DFT results

compound, space group, case, method, remark, result
alpha-gallium(III) oxide, -, substitutional Pb impurity at the Ga site (Pb_{Ga}), r2SCAN, -, "distance from the Pb atom to its nearest neighbour, O (charge +1) 2.06 Å; displacement of the Pb atom from the lattice site (charge +1) 0.09 Å; distance from the Pb atom to its nearest neighbour, O (charge 0) 2.15 Å; displacement of the Pb atom from the lattice site (charge 0) 0.27 Å; distance from the Pb atom to its nearest neighbour, O (charge -1) 2.24 Å; displacement of the Pb atom from the lattice site (charge -1) 0.42 Å"
sapphire (aluminum oxide), -, substitutional Pb impurity at the Al site (Pb_{Al}), DD-RSH-CAM, -, "distance from the Pb atom to its nearest neighbour, O (charge +1) 2.01 Å; displacement of the Pb atom from the lattice site (charge +1) 0.15 Å; distance from the Pb atom to its nearest neighbour, O (charge 0) 2.09 Å; displacement of the Pb atom from the lattice site (charge 0) 0.32 Å; distance from the Pb atom to its nearest neighbour, O (charge -1) 2.17 Å; displacement of the Pb atom from the lattice site (charge -1) 0.46 Å"
A-type lanthana, -, substitutional Pb impurity at the La site (Pb_{La}), HSE06, -, "distance from the Pb atom to its nearest neighbour, O (charge +1) 2.18 Å; displacement of the Pb atom from the lattice site (charge +1) 0.25 Å; distance from the Pb atom to its nearest neighbour, O (charge -1) 2.40 Å; displacement of the Pb atom from the lattice site (charge -1) 0.06 Å"
HfZrO4 (HZO), "P-1, No. 2", "substitutional Pb impurity at the Zr site (Pb_{Zr}), alloy with an ordered atomic arrangement", DD-RSH-CAM, this charge state isn't settled, "distance from the Pb atom to its nearest neighbour, O (charge +2) 2.07 Å; displacement of the Pb atom from the lattice site (charge +2) 0.23 Å; distance from the Pb atom to its nearest neighbour, O (charge 0) 2.09 Å; displacement of the Pb atom from the lattice site (charge 0) 0.04 Å; distance from the Pb atom to its nearest neighbour, O (charge -2) 2.24 Å; displacement of the Pb atom from the lattice site (charge -2) 0.12 Å"